Simulation summary

Q: What does GGA-PBE give for orthorhombic Dy2Co3Ga7Ge2 [Cmcm]?
A: The formation energy from the elements is -0.45 eV per atom.

Task: estimate the GGA-PBE result for monoclinic ordered PtGe0.5Si0.5 [P2_1/m] (remark: doubtful: it includes the strain energy of another functional's geometry).
Answer: formation energy from the elements -0.56 eV per atom

Task: estimate the rev-vdW-DF2 result for rock-salt SnSe [Fm-3m].
Answer: formation energy from the elements -0.48 eV per atom
As measured, SnSe (Pnma) has a formation enthalpy of -92 kJ/mol (298 K).

Q: What does GGA-PBE give for hexagonal Tm2YFe13B2 [P6/mmm]?
A: The formation energy from the elements is -0.18 eV per atom.